optB88-vdW on rev-vdW-DF2 geometries predicts that an ordered monolayer of the thiol C12H23F3S (R-SH → RS* + ½ H2, R = 12,12,12-trifluorododecyl) on bare Ir(111) surface (3.14 molecules per nm², 1 per cell) (remark: not checked against measurements; noisy by about 0.05 eV) has a bare-substrate work function of 5.78 eV.